Computed values

When BaCoPdAs$_{2}$ [I$\bar{4}$m2] is calculated with PBEsol (remark: not the ground state), the mass per unit volume is 7.327 g/cm³, the average nearest-neighbor distance is 2.616 angstrom, the a-axis lattice constant is 4.092 angstrom, the c-axis lattice parameter is 12.25 angstrom and the mean bond length between the Pd site and its 4 nearest neighbours is 2.422 angstrom.
When Sr$_{2}$SnZrO$_{6}$ [Pmm2] is calculated with PBEsol, the mass per unit volume is 5.795 g/cm³, the average nearest-neighbor distance is 2.187 angstrom, the a-axis lattice constant is 4.107 angstrom, the lattice parameter b is 8.155 angstrom, the c-axis lattice parameter is 4.117 angstrom and the mean bond length between the Sn site and its 6 nearest neighbours is 2.043 angstrom.
We ran PBE on ordered FeSe$_{0.5}$Te$_{0.5}$ [P$\bar{6}$m2] and found that its mass per unit volume is 7.545 g/cm³, its average nearest-neighbor distance is 2.523 angstrom, its a-axis lattice constant is 4.001 angstrom, its c-axis lattice parameter is 5.052 angstrom and its mean bond length between the Fe site and its 8 nearest neighbours is 2.606 angstrom.
We ran PBEsol on ordered Cd$_{0.5}$Zn$_{0.5}$Se [R3m] and found that its mass per unit volume is 5.542 g/cm³, its average nearest-neighbor distance is 2.489 angstrom, its a-axis lattice constant is 4.130 angstrom, its c-axis lattice parameter is 20.43 angstrom and its closest interatomic contact involving cadmium is 2.595 angstrom.
When Sr$_{4}$Al$_{2}$PN [Amm2] is calculated with r2SCAN, the mass per unit volume is 3.177 g/cm³, the average nearest-neighbor distance is 2.762 angstrom, the a-axis lattice constant is 5.249 angstrom, the lattice parameter b is 4.007 angstrom, the c-axis lattice parameter is 22.34 angstrom and the mean bond length between the Al site and its 2 nearest neighbours is 2.885 angstrom.
We ran PBE on ordered Zr$_{1.5}$Ti$_{0.5}$N [Imma] (Ima2 order) and found that its mass per unit volume is 6.364 g/cm³, its average nearest-neighbor distance is 2.190 angstrom, its a-axis lattice constant is 6.476 angstrom, its lattice parameter b is 7.652 angstrom and its c-axis lattice parameter is 7.362 angstrom.
When Li$_{4}$PH [I4$_{1}$/a] is calculated with PBEsol, the mass per unit volume is 1.183 g/cm³, the average nearest-neighbor distance is 1.974 angstrom, the a-axis lattice constant is 5.274 angstrom, the c-axis lattice parameter is 12.06 angstrom and the mean bond length between the P site and its 8 nearest neighbours is 2.465 angstrom.
We ran rev-vdW-DF2 on PtReS4 [P2/m] and found that its mass per unit volume is 7.819 g/cm³, its average nearest-neighbor distance is 2.393 angstrom, its a-axis lattice constant is 5.123 angstrom, its lattice parameter b is 3.335 angstrom, its c-axis lattice parameter is 6.339 angstrom and its conventional-cell β is 92.33 °.
We ran PBEsol on C15 TaV2 [Fd-3m] (-3% biaxial strain in the (001) plane) and found that its mass per unit volume is 11.01 g/cm³, its average nearest-neighbor distance is 2.562 angstrom, its shortest Ta–X distance (X in the first shell) is 2.852 angstrom, its longest center-to-vertex distance in the Ta coordination polyhedron is 3.029 angstrom and its (001) out-of-plane strain is 3.634 %.
When Hf$_{2}$GeTiO$_{8}$ [P$\bar{4}$m2] is calculated with PBEsol, the mass per unit volume is 8.112 g/cm³, the average nearest-neighbor distance is 1.959 angstrom, the a-axis lattice constant is 3.446 angstrom, the c-axis lattice parameter is 10.44 angstrom and the mean bond length between the Ge site and its 4 nearest neighbours is 1.932 angstrom.
When ScYO$_{3}$ [P3m1] is calculated with LDA, the mass per unit volume is 5.138 g/cm³, the average nearest-neighbor distance is 2.135 angstrom, the a-axis lattice constant is 3.489 angstrom, the c-axis lattice parameter is 5.574 angstrom and the mean bond length between the Sc site and its 7 nearest neighbours is 2.240 angstrom. Measurements on ScYO3 (perovskite, Pnma) find a density of 4.931 g/cm³ (from unit-cell volume).
We ran PBEsol on the cobalt copper rhodium oxide CoCuRh4O8 [F-43m, no. 216] (uniaxial strain ∥ [001]: -0.75%) and found that its mass per unit volume is 7.305 g/cm³, its average nearest-neighbor distance is 1.982 angstrom, its shortest Co–X distance (X in the first shell) is 1.939 angstrom, its longest center-to-vertex distance in the Co coordination polyhedron is 1.939 angstrom and its average strain perpendicular to the loading direction is 0.307 %.
We ran r2SCAN on Ti2TaVSi8 [C222] and found that its mass per unit volume is 5.571 g/cm³, its average nearest-neighbor distance is 2.503 angstrom, its a-axis lattice constant is 8.195 angstrom, its lattice parameter b is 8.493 angstrom, its c-axis lattice parameter is 4.731 angstrom and its mean bond length between the Ta site and its 10 nearest neighbours is 2.689 angstrom.
We ran PBEsol on Ta$_{2}$Se$_{5}$ [Pbam] and found that its mass per unit volume is 6.346 g/cm³, its average nearest-neighbor distance is 2.429 angstrom, its a-axis lattice constant is 6.201 angstrom, its lattice parameter b is 16.01 angstrom, its c-axis lattice parameter is 3.990 angstrom and its mean bond length between the Se site and its 2 nearest neighbours is 2.481 angstrom.
We ran PBE+D3(BJ) on Mo$_{3}$VS$_{4}$Se$_{4}$ [P3m1] and found that its mass per unit volume is 5.919 g/cm³, its average nearest-neighbor distance is 2.430 angstrom, its a-axis lattice constant is 3.211 angstrom, its c-axis lattice parameter is 24.59 angstrom and its mean bond length between the V site and its 6 nearest neighbours is 2.413 angstrom.
We ran PBE on CuNbO3 [C2/m] and found that its mass per unit volume is 4.338 g/cm³, its average nearest-neighbor distance is 1.889 angstrom, its a-axis lattice constant is 5.427 angstrom, its lattice parameter b is 9.585 angstrom, its c-axis lattice parameter is 6.434 angstrom and its conventional-cell β is 110.7 °.
We ran PBE on Hg$_{7}$S$_{2}$Se$_{5}$ [R3m] and found that its mass per unit volume is 7.435 g/cm³, its average nearest-neighbor distance is 2.669 angstrom, its a-axis lattice constant is 4.380 angstrom, its c-axis lattice parameter is 75.14 angstrom and its mean bond length between the Hg site and its 4 nearest neighbours is 2.683 angstrom.
We ran PBE on CoCu$_{2}$Sn [P4/mmm] and found that its mass per unit volume is 9.186 g/cm³, its average nearest-neighbor distance is 2.635 angstrom, its a-axis lattice constant is 3.727 angstrom, its c-axis lattice parameter is 3.966 angstrom and its mean bond length between the Sn site and its 14 nearest neighbours is 2.840 angstrom.
When ordered Ba$_{0.75}$Ca$_{0.25}$ [Fm$\bar{3}$m] is calculated with r2SCAN, the mass per unit volume is 3.189 g/cm³, the average nearest-neighbor distance is 4.244 angstrom, the a-axis lattice constant is 9.801 angstrom and the closest interatomic contact involving calcium is 4.244 angstrom.
We ran PBEsol on Mg2SiO4 [Fd-3m] and found that its mass per unit volume is 3.547 g/cm³, its average nearest-neighbor distance is 1.785 angstrom, its a-axis lattice constant is 8.077 angstrom and its mean bond length between the Si site and its 4 nearest neighbours is 1.673 angstrom. Experiment gives Mg2SiO4 (Fd-3m) a density of 3.56 g/cm³ (ringwoodite) and a = 8.069 Å (ringwoodite (γ), single crystal, hydrous, 0.74 wt% H2O).
When AgH$_{2}$AlCO$_{5}$ [Imma] is calculated with LDA, the mass per unit volume is 4.019 g/cm³, the average nearest-neighbor distance is 1.338 angstrom, the a-axis lattice constant is 5.666 angstrom, the lattice parameter b is 6.644 angstrom, the c-axis lattice parameter is 10.05 angstrom and the mean bond length between the Ag site and its 6 nearest neighbours is 2.414 angstrom.
When CuIrAl [Pmmm] is calculated with PBEsol, the mass per unit volume is 9.744 g/cm³, the average nearest-neighbor distance is 2.495 angstrom, the a-axis lattice constant is 2.780 angstrom, the lattice parameter b is 4.105 angstrom, the c-axis lattice parameter is 4.223 angstrom and the mean bond length between the Ir site and its 10 nearest neighbours is 2.559 angstrom.
We ran PBE on SnSi5 [P3m1] and found that its mass per unit volume is 3.155 g/cm³, its average nearest-neighbor distance is 2.400 angstrom, its a-axis lattice constant is 3.999 angstrom, its c-axis lattice parameter is 9.846 angstrom and its mean bond length between the Sn site and its 4 nearest neighbours is 2.549 angstrom.
When InGa$_{2}$Al$_{2}$P$_{5}$ [Imm2] is calculated with PBE, the mass per unit volume is 3.516 g/cm³, the average nearest-neighbor distance is 2.397 angstrom, the a-axis lattice constant is 3.952 angstrom, the lattice parameter b is 19.76 angstrom, the c-axis lattice parameter is 5.601 angstrom and the mean bond length between the P site and its 4 nearest neighbours is 2.424 angstrom.
When SiC [P6$_{3}$/mmc] is calculated with r2SCAN, the mass per unit volume is 4.008 g/cm³, the average nearest-neighbor distance is 2.025 angstrom, the a-axis lattice constant is 2.856 angstrom, the c-axis lattice parameter is 4.702 angstrom and the closest interatomic contact involving silicon is 2.025 angstrom. Measurements on SiC (mixed 4H and 6H, P63mc) find a density of 3.21 g/cm³ (ceramic, sintered with 1.5 wt% C added, about 0.6 wt% O in powder).
When Sn3SiS2Se6 [P-3m1] is calculated with PBE+D3(BJ), the mass per unit volume is 5.400 g/cm³, the average nearest-neighbor distance is 2.631 angstrom, the a-axis lattice constant is 3.703 angstrom, the c-axis lattice parameter is 23.87 angstrom and the mean bond length between the Si site and its 6 nearest neighbours is 2.545 angstrom.
We ran PBEsol on GaInAsSb [P3m1] and found that its mass per unit volume is 5.571 g/cm³, its average nearest-neighbor distance is 2.553 angstrom, its a-axis lattice constant is 4.302 angstrom, its c-axis lattice parameter is 7.091 angstrom and its mean bond length between the In site and its 4 nearest neighbours is 2.686 angstrom.
We ran PBE on GaAl$_{2}$PAs$_{2}$ [Imm2] and found that its mass per unit volume is 3.725 g/cm³, its average nearest-neighbor distance is 2.418 angstrom, its a-axis lattice constant is 4.003 angstrom, its lattice parameter b is 12.00 angstrom, its c-axis lattice parameter is 5.653 angstrom and its mean bond length between the Ga site and its 4 nearest neighbours is 2.450 angstrom.
We ran r2SCAN+D3(BJ) on Li$_{4}$Ga$_{4}$SSe$_{7}$ [P3m1] and found that its mass per unit volume is 4.618 g/cm³, its average nearest-neighbor distance is 2.445 angstrom, its a-axis lattice constant is 3.734 angstrom, its c-axis lattice parameter is 26.55 angstrom and its mean bond length between the Li site and its 4 nearest neighbours is 2.450 angstrom.
When ScTaSb2Cl2 [P2/m, #10] is calculated with PBE+D3(BJ), the mass per unit volume is 6.509 g/cm³, the average nearest-neighbor distance is 2.635 angstrom, the a-axis lattice constant is 6.498 angstrom, the lattice parameter b is 3.140 angstrom, the c-axis lattice parameter is 6.784 angstrom and the conventional-cell β is 95.13 °.
We ran PBEsol on NbFe$_{6}$Si$_{6}$ [P6/mmm] and found that its mass per unit volume is 6.501 g/cm³, its average nearest-neighbor distance is 2.390 angstrom, its a-axis lattice constant is 4.796 angstrom, its c-axis lattice parameter is 7.648 angstrom and its average first-shell bond length around the Si site is 2.418 angstrom.
We ran PBE on MoPC [Pmm2] and found that its mass per unit volume is 6.120 g/cm³, its average nearest-neighbor distance is 1.849 angstrom, its a-axis lattice constant is 2.815 angstrom, its lattice parameter b is 5.244 angstrom, its c-axis lattice parameter is 5.108 angstrom and its mean bond length between the Mo site and its 2 nearest neighbours is 2.234 angstrom.